crystal & symmetry & case & lab value & functional & theoretical VBM–CBM gap [eV] \\
\hline
GaSbAs₂ & No. 115 & - & - & DFT (LDA) & 0.00 \\
TlYTe₂ & No. 140 & - & - & GW (G0W0@PBE) & 1.78 \\
Rb₃TiF₇ & No. 127 & - & - & rSCAN & 3.72 \\
B1 SrO & - & at 20 gigapascals & SrO (Fm-3m) at ambient pressure: band gap = 5.8 eV & GW (G0W0@LDA) & 5.24 \\
ScBN2 & Pmn21 & - & - & DFT (PBEsol) & 0.76 \\
BeZnS₂ & No. 156 & - & - & optB88-vdW & 3.22 \\
HfO₂ & No. 61 & - & HfO2 (phase not stated): band gap = 5.8 eV & hybrid DFT (HSE06) & 5.99 \\
ZrTaSi & No. 62 & - & - & WC & 0.00 \\
cubic SrZrO₃ & No. 221 & at 7.5 gigapascals & - & HSE06@PBE & 5.27 \\
Hf₃ZrO₈ & No. 123 & - & - & DFT (PBE) & 3.47 \\
In2GaSbAs2 & P3m1 & +1.6% uniaxial strain along [0001], other dimensions held & - & DFT (PBEsol) & 0.00 \\
K₃AgCr₂O₈ & No. 164 & - & - & DFT (PBE) & 2.28 \\
Hf₂ZrSiO₈ & No. 65 & in the unit cell of Hf₂ZrTiO₈ & - & DFT (r2SCAN) & 3.01 \\
Nb₅Sn₃ & No. 140 & - & - & DFT (PBE) & 0.00 \\
anti-CdCl2-type Cs2O & R-3m & at 4 GPa & Cs2O (R-3m) at ambient pressure: band gap = 2.0 eV & DFT (PBE) & 1.84 \\
Ga₄Se₃S & No. 156 & - & - & HSE06@PBE & 1.68 \\